Simulation summary

ScSI in Pmmn, start: r²SCAN by G0W0 from r2SCAN -> min. Eg^dir (G0W0, r2SCAN start) 3.54 eV, smallest vertical gap minus band gap by single-shot GW on r2SCAN orbitals 0.09 eV
Hg2O in Cmcm by HSE06 -> theoretical energy gap 1.15 eV
Ti4Li2N5 in P-3m1 by PBEsol -> magnetization M 0.00 μ_B/atom
Cs2CF6 in Fm-3m by HSE06 -> electronic contribution to the dielectric constant 2.01, lowest zone-centre optical mode frequency 63 cm⁻¹, max. Gamma-point phonon frequency (incl. LO/TO splitting) 787 cm⁻¹